formula & space group & method & result \\
\hline
WTaN & P4/nmm & r2SCAN & mean atomic volume 12.4 Å³ per atom \\
Ga3Pd4Ca2 (101) & Cmce & r2SCAN & work function φ 3.97 eV \\